AgAlS2 (space group P3m1), substitutional Co on the Ag site, 1 out of 9 by HSE06 hybrid DFT (remark: doubtful: it includes the strain energy of another functional's geometry) => ΔE_sub 0.01 eV
K2PbZrTe4 (space group P2/m), neutral Pb vacancy, 32-site supercell by HSE06 hybrid DFT => calculated width of the largest electronic gap close to E_F 0.923 eV, calculated HOMO-LUMO gap 0.000 eV
SiBiTe3, freestanding sheet by HSE06 hybrid DFT => electron affinity χ 3.75 eV
Ba2Zn, (110) film, about 12 Å thick, with Sr for the outermost Ba by HSE06 hybrid DFT => density of states N(E) averaged over approximately E_F ± 0.2 eV 0.800 states/eV per atom
theta-TaN (space group P-6m2), substitutional Mo on the Ta site, 1 out of 18 by r2SCAN+SOC (remark: doubtful: it includes the strain energy of another functional's geometry) => ΔE_sub 1.70 eV
Nb2SbO7F (space group Cmmm) by SCAN+rVV10 => formation energy from the elements -2.63 eV atom⁻¹
SnGe (space group P-6m2), substitutional Si on the Ge site (site 3 of 3), doped with 16.7% silicon by optB88-vdW => calculated HOMO-LUMO gap 0.000 eV
Ti4C2AsP (space group P-6m2), (11-20) face, 7.8 Å thin film by HSE06 hybrid DFT => E_vac − E_F 4.26 eV